Simulation summary

Formula	Symmetry	Case	Functional	Surface energy per unit area [J m-2]
Ga2BiAs	P-4m2	(110) surface	r²SCAN+rVV10	0.7